Crystal  Symmetry  Theory  σ_abs/V for a small spherical nanoparticle in water at λ = 400–700 nm [μm²/μm³]  σ_abs/V for a small spherical nanoparticle in water at λ = 700–1350 nm [μm²/μm³]
La3Ru2Ge4  C2/m, no. 12  DFT-r2SCAN  15  6.2
Zr5Al  Cm  DFT-r2SCAN  13  4.3
Ca2Ni3ZnAs4  P-4m2, no. 115  DFT-r2SCAN  18  9.6
BaPdN  P42/mmc  DFT-r2SCAN  15  18
La2NiPt3Zn4  P-4m2, no. 115  DFT-r2SCAN  20  5.2
Y2CuZn3Ga4  P-4m2, no. 115  DFT-r2SCAN  14  5.5
La2Ni2Ga  P4/mbm, no. 127  DFT-r2SCAN  16  4.9
Ag3AuZn2  C2/m  DFT-r2SCAN  25  1.5
Ca2Pt4Ge3Si  P-4m2, no. 115  DFT-r2SCAN  29  4.8
Hf6CoAs2  P-62m, no. 189  DFT-r2SCAN  14  4.3
CsYAuTe3  Cmcm, no. 63  r2SCAN+rVV10  4.4  13
NdPdSb  P6_3/mmc, no. 194  DFT-r2SCAN  15  3.3